DFT results

- potassium calcium bromide (KCaBr3) [Pnma]: r2SCAN+rVV10 mass per unit volume 3.27 g/cc, energy relative to the most stable decomposition products 9 meV/atom, E_coh per atom 3.71 eV per atom